Crystal & Symmetry & Case & Theory & Remark & Result \\
\hline
Pd3Zn & Pmmm & - & DFT-r2SCAN & doubtful: the average over energy may be far from the value at the Fermi level itself, and can even change the other way & density of electronic states g(E) within roughly 0.2 eV on either side of the Fermi level 0.867 states/eV per atom \\
Pb₂Rh & I4/mcm & - & DFT-r2SCAN & - & density of electronic states g(E) within roughly 0.2 eV on either side of the Fermi level 0.502 states/eV per atom \\
MoNV & P4/nmm & with the lattice vectors of TaMoN & WC & - & density of electronic states g(E) within roughly 0.2 eV on either side of the Fermi level 0.853 states/eV per atom \\
CaCo₂SbSi & I4mm & -1.2% equibiaxial strain in (001) & DFT-HSE06 & - & density of electronic states g(E) within roughly 0.2 eV on either side of the Fermi level 0.234 states/eV per atom; energy difference ΔE with respect to the unstrained lattice 2.914 meV/atom; mean in-plane stress σ∥ (positive = tensile) -2.502 GPa \\
Mn₃Mo & Immm & - & PBEsol+SOC & doubtful & density of electronic states g(E) within roughly 0.2 eV on either side of the Fermi level 1.528 states/eV per atom; maximum atom-resolved spin moment 2.551 μ_B; magnitude of the largest atomic orbital magnetic moment 0.009 μ_B \\
Ni₂W & Immm & +2% biaxial strain parallel to (001), zero out-of-plane strain & OFR2 & - & density of electronic states g(E) within roughly 0.2 eV on either side of the Fermi level 0.625 states/eV per atom; mean Fermi velocity ⟨vF⟩ 4.101 10⁵ m/s \\
YCuMnGe2 & I-4m2 & +1.5% uniaxial strain along [110], other dimensions held & DFT-HSE06 & - & density of electronic states g(E) within roughly 0.2 eV on either side of the Fermi level 0.310 states/eV per atom; spin polarization near the Fermi level -45.98 %; maximum atom-resolved spin moment 4.094 μ_B; energy difference ΔE with respect to the unstrained lattice 1.973 meV/atom; uniaxial stress (tension positive) 2.256 GPa \\
Bi₂Mn₂Sr & P3̄m1 & - & r²SCAN+SOC & not the ground state & density of electronic states g(E) within roughly 0.2 eV on either side of the Fermi level 0.305 states/eV per atom; maximum atom-resolved spin moment 4.428 μ_B; magnitude of the largest atomic orbital magnetic moment 0.031 μ_B \\
AlW₄ & I4/m & - & DFT-r2SCAN & - & density of electronic states g(E) within roughly 0.2 eV on either side of the Fermi level 0.442 states/eV per atom \\
Pt₅Ta & C2/m & +3% equibiaxial strain in (001) & DFT-PBEsol & - & density of electronic states g(E) within roughly 0.2 eV on either side of the Fermi level 0.685 states/eV per atom; energy difference ΔE with respect to the unstrained lattice 29.95 meV/atom; mean in-plane stress σ∥ (positive = tensile) 10.00 GPa \\
Nb₃W₂ & I4/mmm & - & revTPSS & - & density of electronic states g(E) within roughly 0.2 eV on either side of the Fermi level 0.829 states/eV per atom \\
Nb₃Se₂Te₄ & P3m1 & - & DFT-r2SCAN & - & density of electronic states g(E) within roughly 0.2 eV on either side of the Fermi level 0.998 states/eV per atom \\
Ga₂PbTe₄ & C2/m & - & DFT (LDA) & - & density of electronic states g(E) within roughly 0.2 eV on either side of the Fermi level 0.236 states/eV per atom \\
ScAgPtZn & F-43m & on the lattice of ScRhPtZn & DFT-HSE06 & - & density of electronic states g(E) within roughly 0.2 eV on either side of the Fermi level 0.374 states/eV per atom; mean Fermi velocity ⟨vF⟩ 8.211 10⁵ m/s \\
CsAgAlF6 & C2 & - & r²SCAN+rVV10 & - & density of electronic states g(E) within roughly 0.2 eV on either side of the Fermi level 0.619 states/eV per atom \\
Ge₂Hf₆Ni & P6̄2m & +0.5% [0001] uniaxial strain & DFT-HSE06 & - & density of electronic states g(E) within roughly 0.2 eV on either side of the Fermi level 0.585 states/eV per atom \\
CuPd₃ & I4/mmm & - & r²SCAN+rVV10 & doubtful: the average over energy may be far from the value at the Fermi level itself, and can even change the other way & density of electronic states g(E) within roughly 0.2 eV on either side of the Fermi level 1.284 states/eV per atom \\
Nb₂TaW₃ & Amm2 & - & DFT-r2SCAN & - & density of electronic states g(E) within roughly 0.2 eV on either side of the Fermi level 0.673 states/eV per atom; mean ρ0 × λ over crystal directions 7.660 10⁻¹⁶ Ω m² \\
Si₄TaTi₃ & Pmm2 & - & DFT (LDA) & - & density of electronic states g(E) within roughly 0.2 eV on either side of the Fermi level 0.490 states/eV per atom \\
Cu2AlSi2 & P-3m1 & - & DFT-PBEsol & - & density of electronic states g(E) within roughly 0.2 eV on either side of the Fermi level 0.345 states/eV per atom \\
B₂Co₃Y & P6/mmm & external pressure of 15 GPa & DFT-PBEsol & - & density of electronic states g(E) within roughly 0.2 eV on either side of the Fermi level 0.491 states/eV per atom \\
Sn2Si3C3 & Pm & +0.5% biaxial strain in the (100) plane & DFT-PBEsol & - & density of electronic states g(E) within roughly 0.2 eV on either side of the Fermi level 0.192 states/eV per atom; energy difference ΔE with respect to the unstrained lattice 0.476 meV/atom; mean in-plane stress σ∥ (positive = tensile) 0.980 GPa \\
C₂Hf₃N₂Ti & Pmm2 & - & DFT-r2SCAN & - & density of electronic states g(E) within roughly 0.2 eV on either side of the Fermi level 0.212 states/eV per atom \\
CoTa & Pm3̄m & with the lattice vectors of VCo & DFT-PBEsol & - & density of electronic states g(E) within roughly 0.2 eV on either side of the Fermi level 1.272 states/eV per atom; mean Fermi velocity ⟨vF⟩ 4.322 10⁵ m/s; maximum atom-resolved spin moment 0.000 μ_B \\